WBeO4N2 in P6_3mc, #186 by DD-r2SCANH with spin-orbit coupling → calculated band gap 8.5 eV